InGaZnO₄ in a low-density amorphous state at 5.53 g/cm³, In atom (bonded to 5 O; 3.73 Å from the defect) at interstitial H (charge -1; as H on metal; nearest metals Zn at 1.6 Å, In at 2.0 Å, Zn at 3.2 Å, Zn at 3.3 Å and In at 3.7 Å) | r2SCAN (remark: not checked against measurements; a learned potential made the glass; usually not the lowest form at this charge; without the cell's charged background, about 0.2 eV higher per unit of positive charge; with the core hole its sign may differ) | initial-state In 1s core-level shift (CLS) from the mean In binding energy in the defect-free film 0.01 eV | initial-state In 1s core-level binding energy shift relative to the same atom in the defect-free structure -0.20 eV